the reaction Ir(acac)3* → Ir(CH3C(O)CC(CH3)O)(acac)2* + H* on Ir(111) precovered with 3.7 CO per nm², 1.61 nm² cell, acac: acetylacetonate by harmonic transition-state theory on RPBE//rev-vdW-DF2 (remark: may be too fast, as any rise to the separated fragments isn't counted; the reactant is unbound in this method, so this means little) => log10 of the forward rate constant in s⁻¹ at 200 °C 7.5, log10 of the forward rate constant in s⁻¹ at 300 °C 8.5, log10 of the forward rate constant in s⁻¹ at 400 °C 9.3
reaction Al(EtCp)* → Al* + (EtCp)* on Al-terminated Ni2Al3(10-11) by harmonic transition-state theory on rev-vdW-DF2 (remark: this method missed its lab check on barriers; DFT didn't follow the whole path) => log10 of the forward rate constant in s⁻¹ at 200 °C 5.8, log10 of the forward rate constant in s⁻¹ at 300 °C 6.8, log10 of the forward rate constant in s⁻¹ at 400 °C 7.4, common logarithm of the rate constant of the back reaction in s⁻¹ per site, at 300 °C and unit coverages 1.1, reactive sticking coefficient at 300 °C (log10) 0.0